DFT results

SrAuIn2Ge in I4mm, Hf substituting for Sr, 1 in 5
functional: N12
remark: doubtful: it includes the strain energy of another functional's geometry
substitution energy: 2.87 eV

Hf3ZrTiN5 in R3m, Se incorporated on the N sublattice (site 2 of 5), 1-in-20 replacement
functional: r²SCAN+rVV10+SOC
remark: doubtful: it includes the strain energy of another functional's geometry
substitution energy: 5.29 eV

K4MgCdSn2 in P-6m2, Ba incorporated on the K sublattice (next to 4 K, 3 Mg and 4 Sn), 1-in-16 replacement
functional: MS1
remark: doubtful: it includes the strain energy of another functional's geometry
substitution energy: -0.53 eV

WAl5 in P6_322, Zn incorporated on the Al sublattice (site 1 of 3), 1-in-40 replacement
functional: PET-OMat-S (machine-learned potential)
substitution energy: 0.60 eV

cubic perovskite SrFeO3 in Pm-3m, In substituting for Fe, 1 in 7
functional: r2SCAN
substitution energy: 0.79 eV

VIr3 in Pm-3m, Mn incorporated on the Ir sublattice, 1-in-24 replacement
functional: r2SCAN
substitution energy: 0.28 eV

chalcopyrite CuGaS2 in I-42d, I substituting for S, 1 in 16
functional: SCAN+rVV10
remark: doubtful: it includes the strain energy of another functional's geometry
substitution energy: 2.69 eV

Ti2CoGa in P4/mmm, Ru incorporated on the Co sublattice, 1-in-8 replacement
functional: MACE-MPA-0 (machine-learned potential)
substitution energy: -0.39 eV

SrAu2In in R-3m, Cd incorporated on the In sublattice, 1-in-8 replacement
functional: r2SCAN
substitution energy: 0.15 eV

Ca2PtAu in Amm2, Na substituting for Ca (next to 4 Au and 3 Pt), 1 in 12
functional: HSE06
substitution energy: 1.24 eV

SrCa3Cu4 in P3m1, Sc incorporated on the Ca sublattice (site 3 of 3), 1-in-12 replacement
functional: SevenNet-l3i5 (machine-learned potential)
substitution energy: 0.55 eV

Sc2NO in R-3m, Lu incorporated on the Sc sublattice, 1-in-26 replacement
functional: HSE06
substitution energy: 0.69 eV

chalcopyrite-type CuPN2, B incorporated on the P sublattice, 1-in-8 replacement
functional: MACE-MPA-0 (machine-learned potential)
substitution energy: -0.65 eV

Ba2HgO2Br2 in C2/m, Te incorporated on the Br sublattice, 1-in-8 replacement
functional: r2SCAN
substitution energy: 2.95 eV

In6AlPSb6 in P1, Hg incorporated on the In sublattice (site 3 of 3), 1-in-12 replacement
functional: PET-OMat-S (machine-learned potential)
substitution energy: 0.68 eV

CaYAgCu in F-43m, Pb incorporated on the Ag sublattice, 1-in-8 replacement
functional: PET-OMat-S (machine-learned potential)
substitution energy: -0.45 eV

niobium diboride in P-3m1, Cl incorporated on the B sublattice, 1-in-36 replacement
functional: MACE-MPA-0 (machine-learned potential)
substitution energy: 6.15 eV

Rb2Pt3Se4 in Fmmm, K incorporated on the Rb sublattice, 1-in-8 replacement
functional: PET-MAD-S 1.6 (machine-learned potential)
substitution energy: 0.20 eV

Sc3BPb in R-3m, Mg incorporated on the Pb sublattice, 1-in-7 replacement
functional: PET-OMat-S (machine-learned potential)
substitution energy: 2.22 eV

Ti5MnIr6 in P2/m, Hf incorporated on the Ti sublattice (next to 8 Ir and 4 Ti), 1-in-10 replacement
functional: r2SCAN
remark: not the ground state
substitution energy: 0.13 eV

Y6BiP2Te3 in P-1, Zr incorporated on the Y sublattice (next to 1 Bi, 2 P and 3 Te), 1-in-18 replacement
functional: MACE-MPA-0 (machine-learned potential)
substitution energy: 1.27 eV

CsCl-type TiCo, Cr incorporated on the Ti sublattice, 1-in-16 replacement
functional: r2SCAN
substitution energy: 0.66 eV

magnesium sesquicarbide in C2/m, Al incorporated on the Mg sublattice, 1-in-24 replacement
functional: HSE06
remark: doubtful: it includes the strain energy of another functional's geometry
substitution energy: 1.88 eV

In5Al2P7 in P1, Mg incorporated on the In sublattice (site 3 of 5), 1-in-10 replacement
functional: HSE06
substitution energy: 0.61 eV

MgTi3C in Pm-3m, In incorporated on the Mg sublattice, 1-in-8 replacement
functional: SG4
remark: doubtful: it includes the strain energy of another functional's geometry
substitution energy: -1.47 eV

Sr4Au3Bi in I4/mmm, Ag incorporated on the Au sublattice (site 1 of 2), 1-in-15 replacement
functional: vdW-DF3-opt2
substitution energy: 0.82 eV

ReSTe in F-43m, Cd incorporated on the Re sublattice, 1-in-16 replacement
functional: r2SCAN
remark: doubtful
substitution energy: 2.05 eV

rock-salt strontium oxide in Fm-3m, Ta incorporated on the Sr sublattice, 1-in-16 replacement
functional: SevenNet-l3i5 (machine-learned potential)
substitution energy: 4.69 eV

Ni9Zn2Sb in P4/mmm, P incorporated on the Sb sublattice, 1-in-4 replacement
functional: r²SCAN+rVV10
substitution energy: -0.48 eV

BeHgS2 in R3m, Ga substituting for Hg, 1 in 13
functional: PET-OMAD-S+D3(BJ) (machine-learned potential)
substitution energy: -1.64 eV

HfZr3Se6Te2 in P3m1, P incorporated on the Se sublattice (site 2 of 6), 1-in-18 replacement
functional: rVV10
substitution energy: 1.22 eV

zinc-blende boron phosphide in F-43m, Pt incorporated on the B sublattice, 1-in-27 replacement
functional: SevenNet-0 (machine-learned potential)
substitution energy: 1.24 eV